DFT results

(11-20) ordered Ga0.5Al0.5As surface (P3m1, trigonal), slab thickness = 8.0 Å | PBE+D3 | electron affinity 3.8 eV
tungsten sulfide WS2, ultrathin sheet | GGA-PBE | electron affinity 3.7 eV
MoO3-II, ultrathin sheet, number of layers: 1 | vdW-DF-cx | electron affinity 6.9 eV [observed: MoO3 (Pnma): electron affinity 6.4 eV]
hafnium oxide HfO2 (Pbca, orthorhombic), (001) surface, slab thickness = 10.2 Å | GGA-PBEsol | electron affinity 3.6 eV [observed: HfO2 (phase not stated): electron affinity 2.7 eV]
potassium scandium oxide KScO2 (R-3m, rhombohedral), (11-20) surface, slab thickness = 8.0 Å | HSE | electron affinity 1.1 eV
(100) ordered Zr0.5Ti0.5O2 surface (Pmn21, orthorhombic), slab thickness = 5.8 Å | GGA-PBEsol | electron affinity 3.4 eV
calcium aluminum germanide CaAl2Ge2 (P-3m1, trigonal), (10-11) surface, slab thickness = 6.5 Å | GGA-PBE | electron affinity 4.1 eV
(001) ordered Sn0.5Ge0.25Si0.25 surface (C2/m, monoclinic), 15.0 Å thick hydrogen-passivated film | GGA-PBE | electron affinity 4.2 eV